(cyclopentadienyl)tris(dimethylamido)hafnium adsorbed on a full inhibitor layer of trimethoxy(propyl)silane (bound by Si(nPr)(OMe)3 → SiC6H15O3* + ½ H2; 1.9 per nm²), less one molecule per cell, on bare Ru(0001) (1.57 nm² cell) was studied in r2SCAN+rVV10, where its d_min(C_molecule–Ru_surface) equals 2.17 Å, its height of the precursor Hf atom above the topmost heavy atom of the undisturbed layer equals -1.0 Å and its Bader net charge of the adsorbate equals -0.41 e.